DFT results

With hybrid DFT (HSE06), we obtain for the (001) surface of SrZnCl4 (I41/a) (10.7 Å film) an electron affinity of 2.66 eV.
Calculations on a sheet of GeBiGaTe4 (C2/m) (2 layers) with hybrid DFT (HSE06) yield an electron affinity of 4.48 eV.
With DFT-PBEsol, we obtain for the (110) surface of K2PuCl6 (C2/m) (17.6 Å film) an electron affinity of 5.50 eV.
With hybrid DFT (HSE06), we obtain for the (100) facet of tetragonal Ag2NaCl3 (I4/mmm) (t_film = 7.8 Å) an electron affinity of 3.22 eV.
Calculations on a thin film exposing the (001) face of MgAs2 (approximately 8 Å thick) with hybrid DFT (HSE06) yield an electron affinity of 3.33 eV.
Calculations on a 2D form of monoclinic Mo2SeTe3 (C2/m) (number of layers: 1) with rMS-RPBEl (remark: doubtful) yield an electron affinity of 3.57 eV.
Calculations on the (010) facet of monoclinic calcium monoaluminate (P2_1/m) (t_film = 3.8 Å) with HSEsol yield an electron affinity of 1.26 eV.
With DFT-PBEsol, we obtain for the (100) surface of Sr4SbTe2Cl (I4/mmm) (13.0 Å film) an electron affinity of 2.68 eV.
With hybrid DFT (HSE06), we obtain for the (10-10) facet of hexagonal BiCuCa (P6_3mc) (t_film = 11.9 Å) (remark: doubtful) an electron affinity of 3.76 eV.
Calculations on the (110) facet of tetragonal PbCa4Te5 (I4/mmm) (t_film = 9.5 Å) with DFT (r2SCAN) yield an electron affinity of 3.11 eV.
With DFT (r2SCAN), we obtain for the (100) facet of tetragonal MgB2S4 (I4/m) (t_film = 13.5 Å) an electron affinity of 3.84 eV.
With HSEsol, we obtain for the (11-20) facet of hexagonal TlYSeTe (P-6m2) (t_film = 10.5 Å) an electron affinity of 2.67 eV.
With LAK, we obtain for the (11-20) facet of trigonal potassium bismuth disulfide (P-3m1) (t_film = 8.1 Å) an electron affinity of 2.28 eV.
Calculations on a 2D form of hexagonal bismuth selenide bromide (P6_3mc) (number of layers: 4) with rev-vdW-DF2 (remark: doubtful) yield an electron affinity of 6.17 eV.
Calculations on the (100) facet of tetragonal OsCs2O2Cl4 (I4/mmm) (t_film = 3.6 Å) with DFT (r2SCAN) yield an electron affinity of 3.88 eV.
Calculations on the (11-20) surface of Pb2SnSSe2 (P-3m1) (8.5 Å film) with hybrid DFT (HSE06) yield an electron affinity of 3.26 eV.